DFT results

compound; symmetry; theory; shear elastic modulus [GPa]; elastic modulus (E) [GPa]
Mg₁₄AgIn; P4/mmm, #123; r2SCAN; 15; 41
Ag₂CdSiS₄; Pc, #7; r2SCAN; 16; 44
LiSrIn₄; Cmcm, #63; r2SCAN+rVV10; 22; 57
As2Te3O11; P-1; r2SCAN+rVV10; 21; 53
Mg₄FeO₅; C2/m, #12; r2SCAN+U+rVV10; 91; 231
CaV₄O₁₀; Pmm2, #25; r2SCAN+U; 36; 90
La₈Ge₅Bi; I4̄, #82; r2SCAN; 29; 73
La3Co2Al3; Cmcm; r2SCAN; 25; 66
ScZr₄N₄; I4/m, #87; r2SCAN; 129; 320
InSiAs; Imm2; r2SCAN+rVV10; 38; 95
BaAu₂Zn₂; I4/mmm, #139; r2SCAN+rVV10; 15; 41
MgPdAl; Imma, #74; r2SCAN; 62; 156